optB88-vdW predicts that Ag3Sr (R-3m, #166) has a density of electronic states g(E) within roughly 0.2 eV on either side of the Fermi level of 0.351 states/eV per atom and an average band velocity magnitude at EF of 8.352 10⁵ m/s. r²SCAN gives SrAuSn2Ge (I4mm) a ΔEf of -0.44 eV per atom.